1. CsSrBiO₃ (space group P6₃mc): DD-r2SCANH with spin-orbit coupling difference between the lowest direct and fundamental band gaps (E_dir − E_g) in DD-r2SCANH 0.05 eV
2. Y2ZnGa2O7 (space group P63mc): DD-r2SCANH with spin-orbit coupling difference between the lowest direct and fundamental band gaps (E_dir − E_g) in DD-r2SCANH 0.21 eV
3. KYS₂ (space group R-3m): DD-r2SCANH with spin-orbit coupling difference between the lowest direct and fundamental band gaps (E_dir − E_g) in DD-r2SCANH 0.80 eV
4. NaCaBO3 (space group P63/m): DD-r2SCANH difference between the lowest direct and fundamental band gaps (E_dir − E_g) in DD-r2SCANH 0.00 eV
5. GaHfF₇ (space group Cmme): DD-r2SCANH with spin-orbit coupling difference between the lowest direct and fundamental band gaps (E_dir − E_g) in DD-r2SCANH 0.07 eV